Simulation summary

crystal & space group & system & theory & remark & result \\
\hline
Ba₂HfTe₂Se₂ & #55 & (201) surface plane & r2SCAN+rVV10 & - & surface energy 0.5 J/m2 \\
ThPa₂Te₃ & #63 & (010) surface plane & r2SCAN+rVV10 & - & work function 3.2 eV \\
Sc₂MgIr₂Sb₂ & #115 & - & r²SCAN & - & density 9.25 g/cm³; energy above competing phases 82 meV/atom; cohesive energy 4.97 eV/atom \\
InSn3Sb & Cc & - & r2SCAN+rVV10 & - & volume 35 Å³/atom \\
weberite-type La₃TaO₇ & #63 & - & r²SCAN & - & energy of formation -3.6 eV/atom \\
Na₂BeSe₂ & #72 & bands: hse06, direction: fastest, kelvin: 300, field: 100, length: 50 & ensemble Monte Carlo (on r2SCAN's valleys corrected by HSE06) & - & maximum drift velocity of electrons 1.27 10⁷ cm/s; field at which electrons reach 90% of their maximum velocity 94 kV/cm; fall of the electrons' velocity between the field of its maximum and twice that field 14 %; drift velocity of electrons at 100 kV/cm 1.18 10⁷ cm/s; mean energy of electrons at 100 kV/cm 0.113 eV; mean velocity of electrons over their first 50 nm at 100 kV/cm 1.13 10⁷ cm/s \\
Y₂NiBe₂Si & #25 & - & r²SCAN & - & energy of formation -0.4 eV/atom \\
Mg₃InB₄ & #187 & spin-orbit: if heavy & r2SCAN with the coupling to phonons & - & Sommerfeld coefficient γ in r2SCAN, with any correction for spin-orbit coupling 5.08 mJ/(mol K²) \\
In₂GeS & #33 & (010) surface plane & r²SCAN & - & ionization energy 5.0 eV \\
zinc-blende SnSi & - & temperature: 300 & r²SCAN & - & lattice thermal conductivity along c at 300 K by the Boltzmann equation in r2SCAN 81.52 W/(m K); rise in the lattice thermal conductivity in r2SCAN at 300 K with one isotope of each element 30.1 % \\
Rb₄Au₇Sn₂ & #166 & - & r²SCAN & - & energy of formation -0.4 eV/atom \\
Li₄Al₂₀O₃₁ & #146 & - & r²SCAN & - & density 3.58 g/cm³; energy above competing phases 33 meV/atom; cohesive energy 6.18 eV/atom \\
CaBiGaTiO₆ & #7 & - & r2SCANh & - & static permittivity 150 \\
CrFe₃Si₄ & #229 & - & r2SCAN+DMFT at 600 K with a fixed double counting, paramagnetic, with an assumed rate for phonons & with mostly assumed scattering & resistivity at 600 K by DMFT 38 μΩ cm; Seebeck coefficient at 600 K by DMFT 1 μV/K \\
Zn3(CN2)2(OH)F & Imm2 & - & r2SCAN+rVV10 & - & computed least direct gap 3.05 eV \\
HgCdIn₄Se₈ & #216 & - & r²SCAN & - & shear modulus 18 GPa; Young's modulus 49 GPa \\